Simulation summary

crystal	case	functional	remark	zinc-67 quadrupolar coupling C_Q [MHz]	η (EFG)
InGaZnO₄ (amorphous)	Zn atom (bonded to 4 O; 3.36 Å from the defect) at an O vacancy holding two H (charge 0; as two H on metals; the missing O was bonded to 1 In and 2 Ga; nearest metals Ga at 2.0 Å, Ga at 2.0 Å, In at 2.4 Å, Zn at 2.9 Å and Zn at 3.0 Å)	r²SCAN	such values missed their lab check; a learned potential made the glass	21.5	0.74